ordered Ba0.5Sr0.5CuSeF (P4mm, No. 99) was studied in r2SCAN + SOC, where its intrinsic a-axis thermopower at 900 K equals -520 uV/K and its intrinsic S_cc(900 K) equals -1075 uV/K.